DFT results

Task: estimate the LDA result for orthorhombic FeCoB₂ (Amm2) (-2% uniaxial deformation along [100]).
Answer: density of states within about 0.2 eV of the Fermi level 0.645 states/eV per atom, mean Fermi velocity 2.100 10⁵ m/s, spin polarisation near the Fermi level -32.96 % and largest spin moment on one atom 0.916 μB

Task: estimate the LDA result for rhombohedral PbSiF₆ (R3̄) (biaxially strained by -0.5% in the (101̄0) plane).
Answer: electron effective mass 0.86 m_e

Task: estimate the PBE result for CuAu-ordered InGaP₂.
Answer: volume 23.5 Å³/atom

Task: estimate the r2SCAN result for monoclinic KFe₂F₅ (C2/c).
Answer: largest spin moment on one atom 3.720 μB

Task: estimate the r2SCAN result for rhombohedral K₂TaNbO₆ (R3m) (external pressure of 4 GPa).
Answer: volume 12.5 Å³/atom

Task: estimate the AM05 result for orthorhombic BaPbTi₂O₆ (Pmm2) (biaxially strained by +1.5% in the (100) plane) (remark: doubtful: it relaxed to a cell whose proportions differ from the given one's by over 8%).
Answer: computed smallest direct gap 2.272 eV

Task: estimate the r2SCAN result for orthorhombic Nb₃Mo₃Al₂ (Pmm2) (+1.6% uniaxial deformation along [100]).
Answer: lattice constant a 5.140 Å, lattice constant b 5.050 Å, lattice constant c 5.035 Å, density 7.884 g/cm³, mean distance to the nearest neighbour 2.590 Å and shortest distance from Al to its first shell of neighbours 2.806 Å

Q: What does WC give for orthorhombic NaLaZr₂O₆ (Imm2) (remark: doubtful: it includes the strain energy of another functional's geometry)?
A: The energy relative to the Cm structure is -18.79 meV/atom.

Q: What does PBEsol give for monoclinic Ta₃Ge₄Si₂ (C2) (strained +1.5% in shear between [010] and [001])?
A: The density of states within about 0.2 eV of the Fermi level is 0.393 states/eV per atom, the energy relative to the unstrained cell is 1.312 meV/atom and the shear stress is 1.813 GPa.

Task: estimate the PBE+U result for monoclinic AgCoSi₂O₆ (C2/c).
Answer: volume 11.7 Å³/atom

Q: What does PBE give for monoclinic Ga₂Al₂As₃Bi (Pm)?
A: The shortest distance from Ga to its first shell of neighbours is 2.528 Å and the longest distance from Ga to its first shell of neighbours is 2.686 Å.

Q: What does PBE+rVV10L give for hexagonal CoSe (P6₃/mmc) (+1% uniaxial deformation along [0001]) (remark: doubtful)?
A: The mean Fermi velocity is 3.132 10⁵ m/s.